First-principles data

Zn$_{2}$Hg$_{4}$STe$_{5}$ [P3m1] by DFT-r2SCAN -> lowest zone-centre optic mode frequency (negative when imaginary) 14.48 cm^-1
wurtzite AlAs [P63mc] by vdW-DF3-opt1 -> formation energy from the elements -0.50 eV per atom; vs experiment: AlAs (F-43m): formation enthalpy = -116.32 kJ/mol, or -0.60279 eV/atom (298.15 K)